Simulation summary

r2SCAN+rVV10, from the optical spectrum gives trigonal PdTe3Se2 (P-3m1) a free-carrier plasma energy of 1.64 eV.

an optimally tuned hybrid (PBE-based) gives Sr-hardystonite (strontium zinc silicate) a tuned short-range exact-exchange admixture of 34.6 % and a quadratic spread of the Wannier function used to tune the functional of 1.04 Å².

r2SCAN meta-GGA gives hexagonal InNiY (P-62m) a width of the energy window where the principal components of Re ε differ in sign of 0.00 eV, a LSPR quality factor −ε′/ε″ (λ = 633 nm) of 0.00 and an average interband ε_2 from 800 to 2500 nm of 27.2.

a learned potential, quasi-harmonic to first order, on a structure that the potential relaxed and DFT didn't predicts that orthorhombic MoScB4 (Pbam) has a thermal expansion coefficient along the c axis at 300 K from a machine-learned potential of 3.8 10⁻⁶/K.

r2SCAN, from the optical spectrum gives Li3Zn (R-3m) a free-carrier plasma energy of 5.80 eV.

r2SCAN meta-GGA gives CsLuO2 (I-42d) a static dielectric constant ε_0 of 9.4.

r2SCAN meta-GGA gives monoclinic Na3Lu2P3O12 (C2/c) (remark: without LO-TO splitting) a highest-frequency Γ mode without LO–TO splitting of 1163 cm⁻¹.

DFT (PBEsol) gives tetragonal Cu3LiS (P4/nmm) a formation energy of -0.36 eV per atom.